Simulation summary

We ran r2SCAN+SOC on monoclinic SrLaY2Co (space group P2/m) and found that its DOS within ~0.4 eV of E_F is 1.083 states/eV per atom.
When Fe_Sn in alpha-tin (3.12% Fe-doped) is calculated with PBEsol, the DOS within ~0.4 eV of E_F is 0.293 states/eV per atom and the highest spin moment of any atom is 2.921 Bohr magnetons.
We ran r2SCAN on neutral Rh_Ta in tetragonal TaRu2Rh (space group P4/mmm) (supercell size: 32 atoms) and found that its DOS within ~0.4 eV of E_F is 0.905 states/eV per atom.
When cubic ZnRu7Si8 (space group Fd-3m) (far configuration) is calculated with PBEsol, the DOS within ~0.4 eV of E_F is 0.252 states/eV per atom and the pairwise interaction energy ΔE_int (positive = repulsive) is -0.101 eV.
We ran HSE06 on hexagonal Sc3Pd2In4 (space group P-6) and found that its DOS within ~0.4 eV of E_F is 0.287 states/eV per atom.
When triclinic Sc4Hf5ZrCo4 (space group P1) is calculated with r2SCAN+rVV10, the DOS within ~0.4 eV of E_F is 1.053 states/eV per atom.
When Sn_As in hexagonal SrRh6GeAs3 (space group P-6m2) (site fraction 1/9) is calculated with r2SCAN+SOC, the DOS within ~0.4 eV of E_F is 0.444 states/eV per atom.
When tetragonal VRh6Ga (space group P4/mmm) is calculated with r2SCAN, the DOS within ~0.4 eV of E_F is 0.827 states/eV per atom.